Computed values

α-cristobalite SiO2(101) with a single-silanol surface concentration of 4.9 × 10¹⁴ cm⁻², reaction B-O-H* + Ti(OMe)4 → B-O-Ti(OMe)3* + MeOH (next cycle's ligand exchange; following O-H* + BCl3 → O-BCl2* + HCl and then O-BCl2* + H2O → O-BCl(OH)* + HCl and then O-BCl(OH)* + H2O → O-B(OH)2* + HCl; the grafted B is bonded to one O of the surface), simulation cell of area 1.63 nm²; transition-state theory on HSE06-D3(BJ)//r2SCAN+rVV10 with a ωB97M-V cluster correction (remark: r2SCAN+rVV10 missed its lab check on barriers; the products lie above the transition state); log10 surface reaction rate constant (s⁻¹, from the adsorbed state, 100 °C) 5.3; log10 surface reaction rate constant (s⁻¹, from the adsorbed state, 200 °C) 6.8; log10 surface reaction rate constant (s⁻¹, from the adsorbed state, 300 °C) 7.8; log10 surface reaction rate constant (s⁻¹, from the adsorbed state, 400 °C) 8.5